DFT results

At the r²SCAN level, tetragonal MgYNO (No. 123) shows a ρ of 4.691 g/cm^3, a mean nearest-neighbour (NN) spacing of 2.257 Å, a lattice parameter a of 3.351 Å, a c-axis length of 4.515 Å and an Y-site bond length averaged over the 6 nearest neighbours of 2.332 Å.
According to r²SCAN, orthorhombic Ca2Y2AgAuTe6 (No. 38) has a ρ of 6.194 g/cm^3, a mean nearest-neighbour (NN) spacing of 2.905 Å, a lattice parameter a of 11.43 Å, a unit cell dimension b of 4.303 Å, a c-axis length of 14.48 Å and an average distance from Ag to its 4 nearest neighbors of 2.785 Å.
According to r²SCAN, orthorhombic In2Al3As3Bi2 (No. 44) has a ρ of 5.556 g/cm^3, a mean nearest-neighbour (NN) spacing of 2.599 Å, a lattice parameter a of 4.308 Å, a unit cell dimension b of 4.309 Å, a c-axis length of 30.70 Å and a Bi-site bond length averaged over the 4 nearest neighbours of 2.774 Å.
At the r²SCAN level, triclinic BeCdHg3Te5 (No. 1) shows a ρ of 6.996 g/cm^3, a mean nearest-neighbour (NN) spacing of 2.649 Å, a lattice parameter a of 6.393 Å, a unit cell dimension b of 7.784 Å, a c-axis length of 7.803 Å and an average distance from Cd to its 4 nearest neighbors of 2.835 Å.
According to HSE06, tetragonal Na2SrSnTe4 (No. 121) has a ρ of 4.871 g/cm^3, a mean nearest-neighbour (NN) spacing of 2.964 Å, a lattice parameter a of 7.960 Å, a c-axis length of 8.208 Å and a Na-site bond length averaged over the 14 nearest neighbours of 3.751 Å.
According to r2SCAN+D3(BJ), NbTe2 (P63/mmc) has a ρ of 7.268 g/cm^3, a mean nearest-neighbour (NN) spacing of 2.795 Å, a lattice parameter a of 3.692 Å, a c-axis length of 26.95 Å and a Te-site bond length averaged over the 3 nearest neighbours of 2.795 Å. When NbTe2 (hexagonal) is measured, the density is 7.62 g/cm³.
According to r²SCAN, Sn4PbS2Se3 (Imm2) has a ρ of 6.030 g/cm^3, a mean nearest-neighbour (NN) spacing of 2.832 Å, a lattice parameter a of 4.186 Å, a unit cell dimension b of 5.986 Å, a c-axis length of 21.61 Å and an average distance from Pb to its 6 nearest neighbors of 3.032 Å.
At the HSE06 level, Sr2LaFeO6 (Fm-3m) (remark: not the ground state) shows a ρ of 5.512 g/cm^3, a mean nearest-neighbour (NN) spacing of 2.101 Å, a lattice parameter a of 8.250 Å and a Sr-site bond length averaged over the 12 nearest neighbours of 2.925 Å.
According to rVV10, MoPtS2Te2 (P3m1) has a ρ of 7.025 g/cm^3, a mean nearest-neighbour (NN) spacing of 2.624 Å, a lattice parameter a of 3.820 Å, a c-axis length of 11.42 Å and a Mo-site bond length averaged over the 6 nearest neighbours of 2.544 Å.
According to r²SCAN, tetragonal Sc3CoRuNi (No. 139) has a ρ of 6.268 g/cm^3, a mean nearest-neighbour (NN) spacing of 2.712 Å, a lattice parameter a of 4.472 Å, a c-axis length of 18.73 Å, an average distance from Ru to its 14 nearest neighbors of 2.909 Å and an average distance from Co to its 14 nearest neighbors of 2.908 Å.
At the PBEsol level, tetragonal GaAl3Sb4 (No. 121) shows a ρ of 4.538 g/cm^3, a mean nearest-neighbour (NN) spacing of 2.659 Å, a lattice parameter a of 6.157 Å, a c-axis length of 12.31 Å and a Sb-site bond length averaged over the 4 nearest neighbours of 2.666 Å.
According to r²SCAN, tetragonal Ba2Sc2Si2O (No. 139) has a ρ of 4.193 g/cm^3, a mean nearest-neighbour (NN) spacing of 2.623 Å, a lattice parameter a of 4.448 Å, a c-axis length of 17.48 Å and an average distance from the Ba site to its first coordination shell of 2.942 Å.
At the r²SCAN level, rhombohedral CuGePTe (No. 160) shows a ρ of 5.295 g/cm^3, a mean nearest-neighbour (NN) spacing of 2.345 Å, a lattice parameter a of 4.014 Å, a c-axis length of 19.88 Å and a P-site bond length averaged over the 4 nearest neighbours of 2.408 Å.
According to r²SCAN, orthorhombic Ta6AgAu3 (No. 38) has a ρ of 16.90 g/cm^3, a mean nearest-neighbour (NN) spacing of 2.823 Å, a lattice parameter a of 4.772 Å, a unit cell dimension b of 4.772 Å, a c-axis length of 15.40 Å and an average distance from Au to its 14 nearest neighbors of 3.024 Å.
According to r²SCAN, tetragonal Cs2AsCl5 (No. 107) has a ρ of 3.069 g/cm^3, a mean nearest-neighbour (NN) spacing of 2.706 Å, a lattice parameter a of 7.732 Å, a c-axis length of 9.378 Å and a Cs-site bond length averaged over the 10 nearest neighbours of 3.660 Å.
According to HSE06, monoclinic Ba3Mg2CdO6 (No. 5) has a ρ of 5.229 g/cm^3, a mean nearest-neighbour (NN) spacing of 2.136 Å, a lattice parameter a of 10.49 Å, a unit cell dimension b of 5.874 Å, a c-axis length of 6.897 Å and a lattice angle β of the conventional cell of 91.52 deg.